| crystal | space group | theory | result |
|---|---|---|---|
| Ir₂Rh₄Ti₇B₈ | Pm, No. 6 | DFT (r2SCAN) | ρλ along the worst axis 121 ×10⁻¹⁶ Ω m² |
| Y2Ir3PdSi4 | P-4m2 | DFT (r2SCAN) | ρλ along the worst axis 47.7 ×10⁻¹⁶ Ω m² |
| LaNi3Ga4 | P4/mmm | DFT (r2SCAN) | ρλ along the worst axis 19.9 ×10⁻¹⁶ Ω m² |
| Ir₃MgB₂ | P6/mmm, No. 191 | DFT (r2SCAN) | ρλ along the worst axis 19.0 ×10⁻¹⁶ Ω m² |
| Ru₂MnV₅ | I4/mmm, No. 139 | DFT (r2SCAN) | ρλ along the worst axis 13.6 ×10⁻¹⁶ Ω m²; spin polarisation of the current 27 % |
| Ga₂CuPd₃ | Ibam, No. 72 | DFT (r2SCAN) | ρλ along the worst axis 15.6 ×10⁻¹⁶ Ω m² |
| Al₂GaSc | P4/mmm, No. 123 | DFT (r2SCAN) | ρλ along the worst axis 13.7 ×10⁻¹⁶ Ω m² |
| VFePt3 | C2/c | DFT (r2SCAN) | ρλ along the worst axis 15.9 ×10⁻¹⁶ Ω m²; spin polarisation of the current 2 % |
| Pd₃CoBi₂O₈ | P-1, No. 2 | r2SCAN+U | ρλ along the worst axis 206 ×10⁻¹⁶ Ω m² |
| Y₂SrSi₆ | P6/mmm, No. 191 | DFT (r2SCAN) | ρλ along the worst axis 19.2 ×10⁻¹⁶ Ω m² |
| InPd₄La₂P₃ | P-4m2, No. 115 | DFT (r2SCAN) | ρλ along the worst axis 50.7 ×10⁻¹⁶ Ω m² |
| GaNi₁₅Co₄ | P4/mmm, No. 123 | DFT (r2SCAN) | ρλ along the worst axis 14.2 ×10⁻¹⁶ Ω m²; spin polarisation of the current 61 % |
| BiSnZn₂Ba | P4/nmm, No. 129 | r2SCAN+rVV10 | ρλ along the worst axis 157 ×10⁻¹⁶ Ω m² |
| PdCoTiZr | P4mm, No. 99 | DFT (r2SCAN) | ρλ along the worst axis 31.0 ×10⁻¹⁶ Ω m²; spin polarisation of the current 29 % |
| MnIr3 | Pmmm | DFT (r2SCAN) | ρλ along the worst axis 18.5 ×10⁻¹⁶ Ω m² |
| CaSc2S3 | P-3m1 | DFT (r2SCAN) | ρλ along the worst axis 178 ×10⁻¹⁶ Ω m² |